Calculated properties

Crystal	Symmetry	System	Method	Remark	Result	experiment
MnAlGe	P4mm	-	r2SCAN	-	calculated density 5.63 g/cc; energy above the lowest-energy combination of other phases 96 meV/atom; energy of cohesion 3.69 eV/atom; DOS at EF 0.28 per eV per atom	MnAlGe (tetragonal, P4/nmm): density 5.65 g/cm³
InTa₂Na	#129	-	r²SCAN+rVV10	-	E_form 0.04 eV/atom	-
TaZr₈NaC₈Sb₂	#157	-	r2SCAN	-	V/N 15.0 Å³/atom	-
high-pressure cubic PdF₂	-	(110) slab	r2SCAN	may be polar	surface energy σ 0.84 J/m²	-
Ni₃Bi₃O₁₁	#201	-	r2SCAN	the magnetic order is undecided	maximum local magnetic moment 0.11 μ_B; Js 0.03 T; energy of the lowest non-ferromagnetic order relative to the ferromagnetic state 4 meV per magnetic atom	-
EuB₂O₄	#56	-	r2SCAN	-	compression modulus 104 GPa	-
Rh2Bi3I2	R-3m	-	r²SCAN+D4	-	E_form -0.07 eV/atom	-
SnBe₇Cu₁₆SrSi₇Te₃₂	#111	-	r²SCANh	-	magnetization M 0.00 μB per atom	-